DFT results

crystal; space group; case; functional; remark; E_surf [J m⁻²]
Cu4Ag5; Fmmm, No. 69; (010) facet, 6.1 Å thick; r2SCAN; -; 1.2
CdHg3Te4; R3m; (11-20) surface, 11.5 Å film; r2SCAN+D3(BJ)-ATM; doubtful: it includes the strain energy of another functional's geometry; 0.3
Cs2SrZn2S4; C2/m; (010) surface, 8.1 Å film; PET-OMat-S (machine-learned potential); -; 0.4
WZnO4; P21/c, No. 14; (001) facet, 5.1 Å thick; HISS; doubtful: it includes the strain energy of another functional's geometry; 0.8
Mg2BaSi2; I4/mmm, No. 139; (100) facet, 11.5 Å thick; r2SCAN+SOC; -; 1.0
Cu3TiHf; P4/nmm, No. 129; (100) facet, 4.8 Å thick; r2SCAN; -; 2.2
Mg4IrRh3; R-3m; (10-10) surface, 3.8 Å film; r2SCAN; -; 1.7
IrPbNaH6; F-43m, No. 216; (110) facet, 7.8 Å thick; HSE06; -; 0.2
GaIn2P2Sb; I-4m2, No. 119; (100) facet, 4.2 Å thick; SCAN+rVV10; doubtful: it includes the strain energy of another functional's geometry; 0.6
L12 NiFe3; -; (111) facet, 6.0 Å thick; r2SCAN; doubtful: it includes the strain energy of another functional's geometry; 2.1
Nb7Rh6; R-3m; (10-11) surface, 4.4 Å film; SevenNet-0 (machine-learned potential); -; 2.0
SnTi2; Cmcm, No. 63; (001) facet, 11.1 Å thick; r2SCAN; -; 1.7
Tl4InI5; Immm; (010) surface, 13.7 Å film; PBEsol; -; 0.1
VZr2Si2; P4/mbm, No. 127; (100) facet, 6.6 Å thick; SOGGA; doubtful: it includes the strain energy of another functional's geometry; 2.7
Cs2VCl4Br2; I4/mmm; (100) surface, 11.0 Å film; r2SCAN; -; 0.1
PdMgF4; Cmmm, No. 65; (010) facet, 13.3 Å thick; PBEsol; -; 0.2
HgP2; Pna21; (100) surface, 19.6 Å film; PBEsol; -; 0.4
Ga2Ag7Au2; C2/m, No. 12; (110) facet, 4.6 Å thick; PBEsol; -; 1.0
AlRu3Ta2; P4/mmm, No. 123; (101) facet, 8.8 Å thick; r2SCAN; -; 3.1
MoV3; Fm-3m, No. 225; (110) facet, 8.5 Å thick; MACE-MPA-0 (machine-learned potential); -; 2.6
PtGeTe; Pca21, No. 29; (010) facet, 6.3 Å thick; r2SCAN+rVV10; doubtful: it includes the strain energy of another functional's geometry; 0.7
Sr2CaZn9; C2/m; (100) surface, 4.5 Å film; r2SCAN; -; 0.7
Ti3Se; I-4, No. 82; (100) facet, 10.1 Å thick; BEEF-vdW; doubtful: it includes the strain energy of another functional's geometry; 1.8
Ir2YO6; P-31m, No. 162; (11-20) facet, 7.8 Å thick; LDA; "not the ground state; doubtful: it includes the strain energy of another functional's geometry"; 1.8